Simulation summary

r2SCAN+rVV10 run on a single Si adatom on Au(100) finished: distance to the nearest Au atom (at its lowest site) = 2.41 Å, height above the clean surface's outermost atom (at its lowest site) = 1.06 Å, Bader charge (at its lowest site) = 1.01 e, magnitude of its Hirshfeld spin moment (at its lowest site) = 0.00 μB